{"formula": "uncovered (0001) face of ruthenium", "case": "N atom (in H3N2; bonded to 2 H and N, and to Ru of the surface) of the adsorbed product of the step N2H4 → NHNH2* + H* (N2H4 dissociates at a bond to H), surface coverage 0.99 nm⁻²", "xc": "r2SCAN on r2SCAN+rVV10 geometries", "remark": "the product may have lower forms", "N Bader charge (ground state) [e]": -0.81, "Bader charge of N with the core hole (hole charge included) [e]": -0.98, "gain in QTAIM electron population of the adsorbate due to the core hole (exaggerates the charge transfer)": 0.63}
{"formula": "4H-silicon carbide", "sg": "P63mc", "case": "magnesium dopant on a silicon site (Mg_Si), 4H polytype, charge +1, spin 3/2, on the quasi-cubic site of Si, about C3v symmetry, nucleus: C with 3 Si at 1.86 Å and 1 Mg at 2.16 Å, with the most spin, mean of 4 alike", "xc": "DD-PBE0 on HSE06 geometries", "¹³C isotropic hyperfine parameter a_iso [MHz]": 10.8, "axial component b of the carbon-13 hyperfine tensor (A∥ = a + 2b) [MHz]": 13.4, "atomic spin population (Voronoi partitioning) [electrons]": 0.435}
{"formula": "molecular O2 interstitial defect in amorphous InZnO (In/Zn = 1/2)", "case": "at a site beside a void where it rests at charge 0 as a triplet O2 molecule, with O bonded to In at 2.52 Å, In at 2.55 Å, and O bonded to Zn at 2.49 Å", "xc": "r2SCAN meta-GGA", "remark": "a learned potential made the glass; not checked against measurements, and a related check on crystals missed; one site in one model; includes a lasting rearrangement of the glass", "effective electron correlation energy (U) [eV]": 0.05}
{"formula": "amorphous SiO2 surface bearing 4.1 OH groups per nm²", "case": "reaction [C4H12NSi]* + Ru(dmbd)(CO)3 → [C4H12NSi]Ru(dmbd)(CO)2* + CO (Ru(dmbd)(CO)3 = tricarbonyl(2,3-dimethylbutadiene)ruthenium) at a full inhibitor layer of bis(dimethylamino)dimethylsilane (bound by SiMe2(NMe2)2 + H* → SiC4H12N* + C2H7N; 2.1 per nm²), surface cell area 1.45 nm²", "xc": "optB88-vdW//r2SCAN+rVV10", "remark": "not checked against measurements; one patch of a glass that a learned potential made; the slab has a lower form", "E(adsorbed products) − E(separated reactants) [eV]": 0.27, "reaction energy to the fully separated products, referenced to the separated reactants [eV]": 0.52}